Relaxed structures from a DFT study of C on N's site at the threading edge (a-type) dislocation in AlN (P63mc)

They can include metastable forms and reference structures, such as a clean host or a free molecule. Learned potentials proposed many of the starting structures, and made any amorphous part.

The defect in the perfect supercell (Al336CN335, net moment 1 μB), relaxed in r2SCAN:
672
Lattice="17.088 -18.8346 0 20.1949 18.8346 0 0 0 9.9566" pbc="T T T"
Al 1.554 -0.971 0.021
N 17.077 -17.037 1.877
N 15.528 -14.345 1.88
N 18.641 -14.349 1.874
N 21.755 -14.345 1.879
N 10.871 -11.658 1.883
N 13.977 -11.656 1.881
N 17.087 -11.658 1.879
N 20.196 -11.658 1.879
N 23.306 -11.656 1.881
N 9.319 -8.969 1.884
N 12.426 -8.967 1.883
N 15.534 -8.968 1.881
N 18.641 -8.968 1.881
N 21.749 -8.968 1.881
N 24.857 -8.967 1.882
N 7.767 -6.279 1.885
N 10.874 -6.278 1.884
N 13.981 -6.278 1.883
N 17.088 -6.278 1.882
N 20.195 -6.278 1.882
N 23.302 -6.278 1.882
N 26.409 -6.277 1.883
N 29.516 -6.278 1.884
N 6.214 -3.59 1.887
N 9.321 -3.588 1.884
N 12.428 -3.587 1.883
N 15.535 -3.588 1.883
N 18.642 -3.588 1.883
N 21.748 -3.588 1.883
N 24.855 -3.588 1.883
N 27.962 -3.588 1.884
N 31.068 -3.588 1.885
N 1.554 -0.928 1.922
N 4.661 -0.9 1.886
N 7.769 -0.897 1.884
N 10.876 -0.897 1.883
N 13.982 -0.897 1.883
N 17.089 -0.897 1.883
N 20.195 -0.897 1.883
N 23.301 -0.897 1.883
N 26.407 -0.897 1.883
N 29.514 -0.897 1.884
N 32.62 -0.897 1.884
N 35.729 -0.9 1.886
N 3.118 1.797 1.877
N 6.223 1.796 1.882
N 9.327 1.795 1.883
N 12.431 1.794 1.883
N 15.536 1.793 1.883
N 18.642 1.793 1.884
N 21.748 1.793 1.884
N 24.853 1.793 1.884
N 27.959 1.794 1.883
N 31.063 1.795 1.883
N 34.167 1.796 1.882
N 7.773 4.487 1.881
N 10.878 4.486 1.883
N 13.983 4.484 1.883
N 17.089 4.484 1.884
N 20.195 4.483 1.884
N 23.301 4.483 1.884
N 26.406 4.484 1.884
N 29.512 4.485 1.883
N 32.617 4.487 1.881
N 9.324 7.177 1.882
N 12.43 7.176 1.883
N 15.535 7.174 1.884
N 18.641 7.173 1.885
N 21.748 7.173 1.885
N 24.854 7.173 1.885
N 27.96 7.175 1.884
N 10.876 9.867 1.883
N 13.982 9.865 1.884
N 17.088 9.863 1.885
N 20.194 9.862 1.886
N 23.301 9.862 1.886
N 26.408 9.863 1.885
N 15.534 12.555 1.885
N 18.64 12.551 1.888
N 21.748 12.55 1.889
N 24.856 12.551 1.888
N 17.087 15.245 1.887
N 20.192 15.236 1.893
N 23.305 15.236 1.893
Al 1.553 0.889 2.441
Al 13.976 -15.244 2.47
Al 17.085 -15.24 2.462
Al 20.197 -15.24 2.461
Al 12.424 -12.554 2.471
Al 15.531 -12.551 2.469
Al 18.641 -12.555 2.466
Al 21.752 -12.552 2.469
Al 10.873 -9.864 2.472
Al 13.979 -9.863 2.471
Al 17.088 -9.864 2.47
Al 20.195 -9.864 2.469
Al 23.304 -9.863 2.471
Al 26.41 -9.864 2.472
Al 9.321 -7.175 2.474
Al 12.427 -7.174 2.472
Al 15.534 -7.174 2.471
Al 18.642 -7.175 2.471
Al 21.749 -7.174 2.471
Al 24.856 -7.174 2.472
Al 27.963 -7.174 2.473
Al 4.664 -4.491 2.479
Al 7.768 -4.485 2.474
Al 10.875 -4.484 2.473
Al 13.981 -4.484 2.472
Al 17.088 -4.484 2.472
Al 20.195 -4.484 2.472
Al 23.302 -4.484 2.472
Al 26.408 -4.484 2.473
Al 29.515 -4.484 2.473
Al 3.115 -1.807 2.487
Al 6.217 -1.795 2.473
Al 9.323 -1.794 2.473
Al 12.429 -1.794 2.473
Al 15.535 -1.794 2.472
Al 18.642 -1.794 2.472
Al 21.748 -1.794 2.472
Al 24.854 -1.794 2.473
Al 27.961 -1.794 2.473
Al 31.067 -1.794 2.473
Al 34.173 -1.795 2.473
Al 4.67 0.893 2.468
Al 7.774 0.897 2.473
Al 10.878 0.897 2.473
Al 13.983 0.897 2.473
Al 17.089 0.896 2.473
Al 20.195 0.896 2.473
Al 23.301 0.896 2.473
Al 26.406 0.896 2.473
Al 29.511 0.897 2.473
Al 32.616 0.897 2.473
Al 35.72 0.893 2.468
Al 6.219 3.59 2.469
Al 9.325 3.589 2.471
Al 12.43 3.588 2.472
Al 15.536 3.587 2.473
Al 18.642 3.586 2.473
Al 21.748 3.586 2.473
Al 24.854 3.587 2.473
Al 27.959 3.587 2.473
Al 31.065 3.589 2.472
Al 7.771 6.281 2.471
Al 10.877 6.279 2.472
Al 13.982 6.278 2.473
Al 17.088 6.277 2.474
Al 20.195 6.277 2.474
Al 23.301 6.277 2.474
Al 26.407 6.277 2.474
Al 29.513 6.279 2.473
Al 12.428 8.969 2.473
Al 15.534 8.967 2.474
Al 18.641 8.966 2.475
Al 21.748 8.966 2.475
Al 24.855 8.967 2.475
Al 27.962 8.968 2.474
Al 13.981 11.659 2.474
Al 17.086 11.656 2.476
Al 20.194 11.655 2.477
Al 23.302 11.655 2.477
Al 26.41 11.656 2.476
Al 15.533 14.349 2.475
Al 18.638 14.343 2.479
Al 21.748 14.343 2.481
Al 20.187 17.028 2.487
N 13.977 -15.245 4.369
N 17.085 -15.241 4.362
N 20.197 -15.241 4.362
N 12.425 -12.554 4.371
N 15.532 -12.552 4.369
N 18.642 -12.554 4.367
N 21.751 -12.552 4.368
N 10.873 -9.865 4.372
N 13.98 -9.863 4.371
N 17.088 -9.864 4.37
N 20.195 -9.864 4.369
N 23.303 -9.863 4.37
N 26.41 -9.864 4.372
N 9.321 -7.175 4.373
N 12.427 -7.174 4.372
N 15.534 -7.174 4.371
N 18.642 -7.174 4.371
N 21.749 -7.174 4.371
N 24.856 -7.174 4.372
N 27.963 -7.174 4.372
N 4.662 -4.487 4.379
N 7.768 -4.485 4.375
N 10.875 -4.484 4.373
N 13.981 -4.484 4.372
N 17.088 -4.484 4.372
N 20.195 -4.484 4.372
N 23.302 -4.484 4.372
N 26.408 -4.484 4.372
N 29.515 -4.484 4.373
N 3.11 -1.796 4.387
N 6.215 -1.794 4.374
N 9.322 -1.794 4.373
N 12.429 -1.794 4.372
N 15.535 -1.794 4.372
N 18.642 -1.794 4.372
N 21.748 -1.794 4.372
N 24.854 -1.794 4.372
N 27.961 -1.794 4.373
N 31.067 -1.794 4.373
N 34.174 -1.794 4.375
N 1.553 0.902 4.362
N 4.666 0.897 4.368
N 7.772 0.897 4.372
N 10.878 0.897 4.372
N 13.983 0.896 4.372
N 17.089 0.896 4.372
N 20.195 0.896 4.373
N 23.301 0.896 4.373
N 26.407 0.896 4.373
N 29.512 0.897 4.372
N 32.618 0.897 4.372
N 35.724 0.897 4.369
N 6.218 3.59 4.368
N 9.324 3.589 4.371
N 12.43 3.588 4.372
N 15.536 3.587 4.373
N 18.642 3.587 4.373
N 21.748 3.586 4.373
N 24.854 3.587 4.373
N 27.96 3.587 4.372
N 31.066 3.588 4.371
N 7.77 6.28 4.37
N 10.876 6.279 4.372
N 13.982 6.278 4.373
N 17.088 6.277 4.373
N 20.195 6.277 4.374
N 23.301 6.277 4.374
N 26.408 6.278 4.373
N 29.514 6.279 4.372
N 12.428 8.969 4.373
N 15.534 8.968 4.374
N 18.641 8.967 4.375
N 21.748 8.967 4.375
N 24.855 8.967 4.375
N 27.962 8.968 4.373
N 13.981 11.659 4.374
N 17.087 11.658 4.375
N 20.194 11.657 4.377
N 23.302 11.657 4.377
N 26.409 11.658 4.375
N 15.534 14.35 4.375
N 18.64 14.348 4.379
N 21.748 14.348 4.38
N 20.192 17.039 4.387
Al 17.082 -17.035 4.941
Al 3.113 1.8 4.941
Al 15.53 -14.346 4.955
Al 18.641 -14.347 4.955
Al 21.753 -14.346 4.955
Al 10.872 -11.658 4.961
Al 13.978 -11.656 4.959
Al 17.087 -11.658 4.958
Al 20.196 -11.658 4.957
Al 23.305 -11.656 4.959
Al 9.32 -8.968 4.962
Al 12.426 -8.967 4.961
Al 15.534 -8.968 4.96
Al 18.641 -8.968 4.959
Al 21.749 -8.968 4.96
Al 24.857 -8.967 4.96
Al 7.767 -6.278 4.964
Al 10.874 -6.277 4.962
Al 13.981 -6.278 4.961
Al 17.088 -6.278 4.96
Al 20.195 -6.278 4.96
Al 23.302 -6.278 4.961
Al 26.409 -6.277 4.961
Al 29.516 -6.278 4.962
Al 6.215 -3.588 4.965
Al 9.321 -3.587 4.963
Al 12.428 -3.587 4.962
Al 15.535 -3.588 4.961
Al 18.642 -3.588 4.961
Al 21.748 -3.588 4.961
Al 24.855 -3.588 4.961
Al 27.962 -3.587 4.962
Al 31.068 -3.588 4.963
Al 1.553 -0.893 4.956
Al 4.664 -0.897 4.967
Al 7.769 -0.897 4.962
Al 10.876 -0.897 4.962
Al 13.982 -0.897 4.962
Al 17.089 -0.897 4.962
Al 20.195 -0.898 4.962
Al 23.301 -0.897 4.962
Al 26.408 -0.897 4.962
Al 29.514 -0.897 4.962
Al 32.62 -0.897 4.963
Al 35.726 -0.897 4.967
Al 6.22 1.797 4.957
Al 9.325 1.795 4.96
Al 12.43 1.794 4.961
Al 15.536 1.793 4.962
Al 18.642 1.793 4.962
Al 21.748 1.793 4.962
Al 24.854 1.793 4.962
Al 27.959 1.794 4.962
Al 31.065 1.795 4.961
Al 34.17 1.796 4.957
Al 7.771 4.487 4.959
Al 10.877 4.486 4.961
Al 13.983 4.484 4.962
Al 17.089 4.484 4.962
Al 20.195 4.483 4.963
Al 23.301 4.483 4.963
Al 26.407 4.484 4.962
Al 29.513 4.485 4.961
Al 32.618 4.487 4.96
Al 9.323 7.177 4.96
Al 12.429 7.176 4.962
Al 15.535 7.174 4.963
Al 18.641 7.174 4.963
Al 21.748 7.173 4.964
Al 24.854 7.174 4.963
Al 27.961 7.175 4.962
Al 10.875 9.867 4.962
Al 13.982 9.866 4.963
Al 17.088 9.864 4.964
Al 20.195 9.864 4.965
Al 23.301 9.864 4.965
Al 26.408 9.864 4.964
Al 15.534 12.556 4.964
Al 18.641 12.554 4.966
Al 21.748 12.554 4.967
Al 24.856 12.554 4.966
Al 17.087 15.246 4.965
Al 20.194 15.243 4.971
Al 23.302 15.243 4.971
N 17.072 -17.026 6.847
N 3.122 1.808 6.847
N 15.526 -14.343 6.854
N 18.641 -14.348 6.856
N 21.757 -14.343 6.854
N 10.871 -11.658 6.861
N 13.977 -11.655 6.858
N 17.087 -11.658 6.858
N 20.196 -11.658 6.858
N 23.306 -11.655 6.858
N 9.319 -8.968 6.862
N 12.425 -8.967 6.86
N 15.534 -8.968 6.86
N 18.641 -8.968 6.859
N 21.749 -8.968 6.859
N 24.857 -8.967 6.86
N 7.767 -6.278 6.863
N 10.873 -6.277 6.862
N 13.981 -6.278 6.861
N 17.088 -6.278 6.86
N 20.195 -6.278 6.86
N 23.302 -6.278 6.861
N 26.41 -6.277 6.861
N 29.516 -6.278 6.862
N 6.214 -3.588 6.865
N 9.321 -3.587 6.862
N 12.428 -3.587 6.862
N 15.535 -3.588 6.861
N 18.642 -3.588 6.861
N 21.748 -3.588 6.861
N 24.855 -3.588 6.861
N 27.962 -3.587 6.862
N 31.069 -3.588 6.863
N 1.553 -0.88 6.878
N 4.661 -0.895 6.867
N 7.769 -0.896 6.862
N 10.876 -0.897 6.862
N 13.982 -0.897 6.861
N 17.089 -0.897 6.861
N 20.195 -0.897 6.861
N 23.301 -0.897 6.862
N 26.408 -0.897 6.862
N 29.514 -0.897 6.862
N 32.621 -0.897 6.863
N 35.729 -0.896 6.867
N 6.223 1.798 6.855
N 9.327 1.796 6.86
N 12.431 1.794 6.861
N 15.536 1.794 6.862
N 18.642 1.793 6.862
N 21.748 1.793 6.862
N 24.853 1.793 6.862
N 27.959 1.794 6.861
N 31.063 1.795 6.86
N 34.167 1.798 6.855
N 7.773 4.488 6.859
N 10.878 4.486 6.861
N 13.983 4.485 6.862
N 17.089 4.484 6.862
N 20.195 4.483 6.862
N 23.301 4.484 6.862
N 26.406 4.484 6.862
N 29.512 4.485 6.861
N 32.616 4.488 6.859
N 9.324 7.177 6.86
N 12.43 7.176 6.861
N 15.536 7.174 6.862
N 18.642 7.174 6.863
N 21.748 7.173 6.863
N 24.854 7.174 6.863
N 27.96 7.175 6.862
N 10.876 9.867 6.861
N 13.982 9.866 6.862
N 17.088 9.864 6.864
N 20.195 9.863 6.864
N 23.301 9.863 6.864
N 26.408 9.865 6.863
N 15.535 12.556 6.864
N 18.641 12.554 6.865
N 21.748 12.554 6.867
N 24.855 12.554 6.865
N 17.088 15.247 6.865
N 20.196 15.247 6.869
N 23.3 15.247 6.869
Al 13.975 -15.243 7.447
Al 17.079 -15.232 7.446
Al 20.203 -15.232 7.446
Al 12.424 -12.553 7.449
Al 15.53 -12.55 7.447
Al 18.641 -12.553 7.448
Al 21.753 -12.55 7.446
Al 13.979 -9.862 7.449
Al 17.088 -9.864 7.448
Al 20.195 -9.864 7.448
Al 23.304 -9.862 7.449
Al 26.411 -9.864 7.45
Al 15.534 -7.174 7.449
Al 18.641 -7.174 7.449
Al 21.749 -7.174 7.449
Al 24.856 -7.173 7.45
Al 17.088 -4.484 7.45
Al 20.195 -4.484 7.45
Al 1.553 0.939 7.394
Al 4.674 0.899 7.448
Al 7.775 0.898 7.449
Al 32.615 0.898 7.449
Al 35.715 0.899 7.448
Al 6.22 3.591 7.447
Al 9.325 3.589 7.449
Al 31.064 3.589 7.449
Al 7.771 6.281 7.449
Al 10.877 6.279 7.45
Al 10.872 -9.864 7.45
Al 9.32 -7.175 7.452
Al 12.427 -7.173 7.45
Al 27.963 -7.174 7.451
Al 4.661 -4.487 7.455
Al 7.768 -4.485 7.453
Al 10.874 -4.484 7.451
Al 13.981 -4.484 7.45
Al 23.302 -4.484 7.45
Al 26.409 -4.484 7.451
Al 29.515 -4.484 7.452
Al 3.11 -1.794 7.466
Al 6.216 -1.794 7.455
Al 9.322 -1.794 7.452
Al 12.429 -1.794 7.451
Al 15.535 -1.794 7.451
Al 18.642 -1.794 7.451
Al 21.748 -1.794 7.451
Al 24.854 -1.794 7.451
Al 27.961 -1.794 7.451
Al 31.067 -1.794 7.452
Al 34.174 -1.794 7.456
Al 10.878 0.897 7.45
Al 13.983 0.897 7.451
Al 17.089 0.896 7.451
Al 20.195 0.896 7.451
Al 23.301 0.896 7.451
Al 26.406 0.896 7.451
Al 29.511 0.897 7.451
Al 12.43 3.588 7.45
Al 15.536 3.587 7.451
Al 18.642 3.586 7.452
Al 21.748 3.586 7.452
Al 24.854 3.587 7.451
Al 27.959 3.588 7.451
Al 13.982 6.278 7.451
Al 17.088 6.277 7.452
Al 20.195 6.277 7.452
Al 23.301 6.277 7.452
Al 26.407 6.278 7.452
Al 29.513 6.279 7.451
Al 12.429 8.969 7.451
Al 15.535 8.968 7.452
Al 18.641 8.967 7.453
Al 21.748 8.967 7.453
Al 24.855 8.967 7.453
Al 27.961 8.969 7.452
Al 13.981 11.659 7.452
Al 17.087 11.658 7.453
Al 20.194 11.657 7.455
Al 23.302 11.657 7.455
Al 26.409 11.658 7.453
Al 15.534 14.35 7.453
Al 18.641 14.348 7.456
Al 21.748 14.347 7.459
Al 20.192 17.041 7.466
N 13.969 -15.242 9.348
N 17.063 -15.218 9.342
N 20.219 -15.219 9.342
N 12.423 -12.552 9.349
N 18.642 -12.555 9.347
N 15.527 -12.543 9.346
N 21.756 -12.544 9.346
N 13.978 -9.86 9.349
N 17.088 -9.863 9.348
N 20.195 -9.863 9.348
N 23.305 -9.86 9.348
N 26.411 -9.863 9.35
N 15.534 -7.174 9.349
N 18.642 -7.174 9.349
N 21.749 -7.174 9.349
N 24.856 -7.173 9.35
N 17.088 -4.484 9.35
N 20.195 -4.484 9.35
N 4.712 0.896 9.343
N 7.786 0.897 9.348
N 10.882 0.897 9.35
N 32.603 0.896 9.349
N 35.678 0.896 9.343
N 6.226 3.593 9.348
N 9.328 3.589 9.349
N 31.062 3.589 9.35
N 7.772 6.283 9.348
N 10.877 6.28 9.35
N 10.873 -9.864 9.35
N 9.321 -7.175 9.351
N 12.427 -7.173 9.35
N 27.962 -7.174 9.351
N 4.668 -4.498 9.355
N 7.77 -4.486 9.353
N 10.875 -4.484 9.351
N 13.982 -4.484 9.35
N 23.302 -4.484 9.35
N 26.408 -4.484 9.351
N 29.514 -4.485 9.351
N 3.122 -1.831 9.36
N 6.219 -1.797 9.354
N 9.324 -1.795 9.351
N 12.43 -1.794 9.351
N 15.536 -1.794 9.35
N 18.642 -1.794 9.35
N 21.748 -1.794 9.35
N 24.854 -1.794 9.351
N 27.96 -1.794 9.351
N 31.066 -1.795 9.351
N 34.171 -1.797 9.354
C 1.553 0.876 9.427
N 13.984 0.896 9.35
N 17.089 0.896 9.351
N 20.195 0.896 9.351
N 23.3 0.896 9.351
N 26.405 0.896 9.351
N 29.508 0.896 9.35
N 12.431 3.588 9.35
N 15.536 3.587 9.351
N 18.642 3.586 9.351
N 21.748 3.586 9.351
N 24.853 3.587 9.351
N 27.959 3.587 9.351
N 13.982 6.278 9.351
N 17.088 6.277 9.352
N 20.195 6.276 9.352
N 23.301 6.276 9.352
N 26.407 6.277 9.351
N 29.513 6.279 9.35
N 12.428 8.969 9.351
N 15.534 8.967 9.352
N 18.64 8.966 9.353
N 21.748 8.966 9.353
N 24.855 8.966 9.353
N 27.962 8.968 9.351
N 13.98 11.659 9.352
N 17.085 11.654 9.353
N 20.193 11.654 9.355
N 23.303 11.654 9.355
N 26.411 11.655 9.353
N 15.532 14.348 9.353
N 18.634 14.337 9.355
N 21.748 14.338 9.36
N 20.18 17.004 9.36
Al 17.014 -17.017 9.916
Al 18.641 -14.355 9.929
Al 15.518 -14.333 9.936
Al 21.765 -14.333 9.936
Al 10.87 -11.657 9.939
Al 13.975 -11.652 9.938
Al 17.087 -11.658 9.935
Al 20.196 -11.658 9.935
Al 23.308 -11.652 9.938
Al 9.319 -8.968 9.94
Al 12.425 -8.966 9.939
Al 15.534 -8.967 9.938
Al 18.642 -8.968 9.937
Al 21.749 -8.967 9.938
Al 24.858 -8.966 9.939
Al 7.768 -6.28 9.942
Al 10.874 -6.277 9.94
Al 13.981 -6.277 9.939
Al 17.088 -6.278 9.939
Al 20.195 -6.278 9.939
Al 23.302 -6.277 9.939
Al 26.409 -6.277 9.94
Al 29.516 -6.278 9.941
Al 6.216 -3.591 9.943
Al 9.322 -3.588 9.941
Al 12.428 -3.587 9.94
Al 15.535 -3.588 9.939
Al 18.642 -3.588 9.939
Al 21.748 -3.588 9.939
Al 24.855 -3.588 9.94
Al 27.961 -3.587 9.94
Al 31.068 -3.588 9.941
Al 4.66 -0.9 9.94
Al 7.771 -0.897 9.94
Al 10.877 -0.897 9.94
Al 13.983 -0.897 9.94
Al 17.089 -0.897 9.94
Al 20.195 -0.897 9.94
Al 23.301 -0.897 9.94
Al 26.407 -0.897 9.94
Al 29.513 -0.897 9.94
Al 32.619 -0.897 9.94
Al 35.73 -0.899 9.94
Al 3.18 1.817 9.916
Al 6.243 1.798 9.938
Al 9.333 1.795 9.939
Al 12.433 1.794 9.94
Al 15.537 1.793 9.94
Al 18.642 1.793 9.94
Al 21.748 1.793 9.94
Al 24.853 1.793 9.94
Al 27.957 1.794 9.94
Al 31.057 1.795 9.94
Al 34.147 1.798 9.938
Al 7.776 4.489 9.938
Al 10.879 4.486 9.939
Al 13.984 4.484 9.94
Al 17.089 4.483 9.941
Al 20.195 4.483 9.941
Al 23.301 4.483 9.941
Al 26.406 4.484 9.941
Al 29.511 4.486 9.94
Al 32.613 4.489 9.938
Al 9.325 7.178 9.939
Al 12.43 7.176 9.94
Al 15.535 7.174 9.941
Al 18.641 7.173 9.942
Al 21.748 7.173 9.942
Al 24.854 7.173 9.942
Al 27.96 7.175 9.941
Al 10.876 9.867 9.94
Al 13.981 9.865 9.941
Al 17.087 9.862 9.942
Al 20.194 9.861 9.943
Al 23.302 9.861 9.943
Al 26.409 9.862 9.942
Al 18.638 12.547 9.944
Al 21.748 12.547 9.946
Al 24.858 12.547 9.944
Al 15.534 12.555 9.942
Al 17.086 15.244 9.943
Al 20.186 15.224 9.949
Al 23.31 15.223 9.949
